{"compound": "ordered Hf0.5Zr0.5S2", "space_group": "No. 125", "method": "HSE06@PBE", "calculated band gap [eV]": 1.84}